Compound & Space group & Case & Method & Result & measured \\
\hline
ordered FeGa$_{0.5}$Al$_{1.5}$ & P4mm & - & DFT (r2SCAN) & volume 12.8 Å3/atom & - \\
Fe$_7$Mg$_4$Ge$_6$ & Im-3m & - & DFT-PBE & volume 14.6 Å3/atom & - \\
lutetium oxide chloride (LuOCl) & C2/m & - & DFT (r2SCAN) & magnetic moment 0.00 μB per atom & - \\
FeNiF$_6$ & R32 & - & r²SCAN+U & theoretical E$_g$ 0.41 eV & - \\
EuScO3 & Pnma & - & DFT (r2SCAN) & formation enthalpy -3.49 eV atom⁻¹ & - \\
Li4CoFe3O8 & C2 & - & r²SCAN+U & volume 11.4 Å3/atom & - \\
Ga$_8$Mn$_5$ & I4/mmm & - & DFT (r2SCAN) & volume 15.7 Å3/atom & - \\
Ir$_2$Co$_2$Fe & R3m & - & DFT (r2SCAN) & calculated density 14.46 g/cm³; decomposition energy (negative if stable) 127 meV atom⁻¹; cohesive energy 5.64 eV atom⁻¹; DOS at E$_F$ 0.73 per eV per atom & - \\
Cu(IO3)2 & P21 & - & r²SCAN+rVV10 & calculated density 5.43 g/cm³; decomposition energy (negative if stable) -48 meV atom⁻¹; cohesive energy 3.13 eV atom⁻¹ & density = 5.275 g/cm³ (α, monoclinic) \\
copper(II) sulphide (CuS) & C2/m & - & DFT-PBE & calculated density 4.91 g/cm³; decomposition energy (negative if stable) 92 meV atom⁻¹; cohesive energy 3.40 eV atom⁻¹; DOS at E$_F$ 0.34 per eV per atom & CuS (P63/mmc): cohesive energy = 670.2 kJ/mol (298.15 K, atomisation enthalpy at 298 K); CuS (covellite, P63/mmc): density = 4.682 g/cm³ (X-ray) \\
KCaO$_8$ & Iba2 & - & DFT (r2SCAN) & theoretical minimum vertical gap between the valence and conduction bands 1.18 eV & - \\
lanthanum tungsten nitride (LaWN$_3$) & R-3c & no spin & DFT (r2SCAN) & volume 12.7 Å3/atom & - \\
Ru$_2$Sb & Fm-3m & - & r²SCAN+rVV10 & maximum atomic magnetic moment μ$_{max}$ 0.60 μB; saturation magnetization 0.29 T; modulus of the electron spin polarization P(E$_F$) 49 %; min(E$_{non}$-FM) − E$_{FM}$ 25 meV per magnetic atom & - \\
Cu$_2$CsIBr$_2$ & P2$_1$/m & - & hybrid DFT (HSE06) & theoretical minimum vertical gap between the valence and conduction bands 3.30 eV & - \\
lithium orthomolybdate (Li$_2$MoO$_4$) & R3 & - & DFT-PBE & calculated density 2.28 g/cm³; decomposition energy (negative if stable) 31 meV atom⁻¹; cohesive energy 5.32 eV atom⁻¹ & Li2MoO4 (R-3): density = 3.03 g/cm³ (single crystal) \\
KSb$_2$Cl$_7$ & Ima2 & - & r²SCAN+rVV10 & magnetic moment 0.00 μB per atom & - \\